We ran r2SCAN+SOC on LaRu2SiAs (space group I4mm) and found that its average DOS within approximately ±0.2 eV of the Fermi level is 0.426 states/eV per atom. We ran BLYP on TaPdCu4 (space group F-43m) and found that its enthalpy of formation is -0.1 eV/atom. When La4NiAl3 (space group Pmm2) is calculated with hybrid DFT (HSE06), the cell volume per atom is 28 Å^3/atom. We ran WC on Sr2AgO2Cl (space group R-3m) and found that its conduction-band effective mass is 0.61 m_e. When ordered Ba0.5Sr0.5Ag2 (space group Immm) (on the lattice of BaSrCu4) is calculated with DFT (r2SCAN), the average DOS within approximately ±0.2 eV of the Fermi level is 0.416 states/eV per atom. We ran r2SCANh on Sr2Mg3O5 (strontium magnesium oxide) (space group Immm) and found that its calculated band gap Eg is 3.2 eV. We ran LDA (VWN) on RbBrCl2 (space group P63/mmc) and found that its calculated band gap Eg is 2.3 eV. We ran DFT (LDA) on BaSr2CaSe4 (barium strontium calcium selenide) (space group Cmmm) (-1.5% biaxial strain in the (010) plane) and found that its energy difference ΔE with respect to the unstrained lattice is 5.955 meV per atom and its average in-plane stress (tensile positive) is -2.116 GPa. We ran hybrid DFT (HSE06) on TaMo2N (tantalum molybdenum nitride) (space group C2/m) and found that its cell volume per atom is 13 Å^3/atom. When Al3NP2 (space group P6_3mc) (at 5 GPa) is calculated with DFT-PBEsol (remark: without LO-TO splitting), the highest-frequency Γ mode without LO–TO splitting is 737 cm-1. When stannite Cu2ZnGeTe4 (-0.75% uniaxial strain along [100]) is calculated with hybrid DFT (HSE06), the calculated band gap Eg is 0.5 eV. When SrCO3 (space group R3m) is calculated with DFT (r2SCAN), the enthalpy of formation is -2.5 eV/atom. In the lab, SrCO3 (strontianite, Pnma) shows a formation enthalpy of -2.527 eV/atom. We ran DFT (r2SCAN) on W3RuCN (space group C2) and found that its cell parameter a is 5.814 Å, its b-axis lattice constant is 8.682 Å, its c is 4.058 Å, its density ρ is 15.36 g/cm^3, its average nearest-neighbor distance is 2.070 Å and its mean interatomic distance between tungsten and its 3 nearest neighbouring atoms is 2.119 Å. We ran DFT (LDA) on BaAu2SiTe3Se (space group Cm) (remark: doubtful: the gap is so narrow that the bands may be inverted) and found that its conduction-band effective mass is 0.08 m_e. We ran DFT (r2SCAN) on Cd4Zn3S6Se (space group R3m) (-1% biaxial strain in the (0001) plane) and found that its cell volume per atom is 23 Å^3/atom. When Sc4As3Se (space group Cmmm) is calculated with hybrid DFT (HSE06), the cell volume per atom is 20 Å^3/atom. When ordered Ga0.25Al0.75N (space group R3m) (at 8 GPa) is calculated with DFT (r2SCAN), the softest optical mode frequency at q = 0 (negative if unstable) is 131.7 cm-1, the κl,avg (300 K) is 161.9 W/(m·K), the κ_lat ⊥ c at room temperature is 205.3 W/(m·K) and the isotropic average of the lattice thermal conductivity tensor at room temperature in the absence of isotopic disorder is 170.4 W/(m·K). We ran hybrid DFT (HSE06) on cubic titanium trialuminide and found that its average DOS within approximately ±0.4 eV of the Fermi level is 0.434 states/eV per atom. When HgSnCl6 (space group R-3) is calculated with DFT (r2SCAN), the cell volume per atom is 26 Å^3/atom. We ran HISS+SOC on intermetallic TiVNb6 (space group P4/mmm) and found that its average DOS within approximately ±0.2 eV of the Fermi level is 1.217 states/eV per atom. When Sc6Al2CO (space group Fm-3m) is calculated with HSEsol, the average DOS within approximately ±0.2 eV of the Fermi level is 0.402 states/eV per atom, the Voigt–Reuss–Hill shear modulus is 91.89 GPa, the polycrystalline Young's modulus (Hill) is 217.0 GPa, the c11 is 236.6 GPa, the c12 is 51.71 GPa and the c44 is 91.51 GPa. When magnesium hexafluorotitanate (space group C2/m) is calculated with hybrid DFT (HSE06), the calculated smallest direct gap is 6.886 eV. When ScBi3Se4Cl4 (space group Cm) is calculated with r2SCAN+D3(BJ), the density ρ is 5.420 g/cm^3, the average nearest-neighbor distance is 2.736 Å, the cell parameter a is 25.39 Å, the b-axis lattice constant is 3.988 Å, the c is 7.086 Å and the lattice angle β of the conventional cell is 105.3 deg. We ran PET-OMAD-S (machine-learned potential) on In4AlP2Sb3 (space group R3m) and found that its enthalpy of formation is -0.1 eV/atom. We ran PET-OMat-S (machine-learned potential) on intermetallic Pt2CuGa (space group P4/mmm) and found that its enthalpy of formation is -0.5 eV/atom. When Be4TeO3 (space group P-43m) is calculated with rMS-RPBEl (remark: doubtful: the cell and its end members may not have kept one structure), the E_mix (ref. BeTe and BeO, both F-43m) is 740.8 meV per atom. When hcp aluminum (space group P6_3/mmc) (-1.6% uniaxial strain along [0001]) is calculated with vdW-DF3-opt1 (remark: without LO-TO splitting), the highest-frequency Γ mode without LO–TO splitting is 320 cm-1. When BeHgGeSe4 (space group I-4) is calculated with HISS, the calculated smallest direct gap is 2.204 eV, the hole conductivity effective mass (directional harmonic mean) is 0.312 m_e, the Voigt–Reuss–Hill shear modulus is 26.88 GPa, the polycrystalline Young's modulus (Hill) is 67.78 GPa, the c11 is 70.45 GPa and the c12 is 31.15 GPa. When MnPd2In (space group Fm-3m) is calculated with DFT (r2SCAN), the average DOS within approximately ±0.2 eV of the Fermi level is 0.408 states/eV per atom, the average vF is 8.581 10⁵ m/s, the spin polarization near the Fermi level is -17.30 % and the maximum atom-resolved spin moment is 4.311 μB. In experiments on MnPd2In (Fm-3m), the ordered moment is 4.3 μB (cubic, for Mn, 4.2 K). We ran DFT-PBEsol on LaPd2B2C (space group I4/mmm) and found that its c-axis resistivity–mean free path product is 16.54 10⁻¹⁶ Ω m². We ran MACE-MPA-0 (machine-learned potential) on BaSrCa2O2Se2 (space group P3m1) and found that its c44 is 21.78 GPa, its ν (Hill average) is 0.313, its polycrystalline longitudinal sound velocity is 4.191 km/s, its speed of sound (shear waves, polycrystal) is 2.187 km/s and its Debye temperature from elastic constants is 243.2 K. When chalcopyrite CuBSe2 (space group I-42d) (+3% uniaxial strain along [110]) is calculated with MS-PBEl, the cell volume per atom is 17 Å^3/atom.